Computed values

formula, space group, system, method, remark, ΔE relative to the P3m1 ordered structure (25% unlike pairs) [meV atom⁻¹]
GaAlN2, P3m1, ordered P3m1 structure with 50% unlike-atom pairs, r2SCAN+D3(BJ), doubtful: it includes the strain energy of another functional's geometry, 0.662
Hg3Cd5S8, P3m1, ordered P3m1 structure with 12% unlike-atom pairs, BEEF-vdW, -, -0.601
Ga2PSb, P3m1, ordered P3m1 structure with 50% unlike-atom pairs, r2SCAN+D3(BJ), doubtful: it includes the strain energy of another functional's geometry, 3.629
In2NP, P3m1, ordered P3m1 structure with 12% unlike-atom pairs, LAK, doubtful: it includes the strain energy of another functional's geometry, -10.46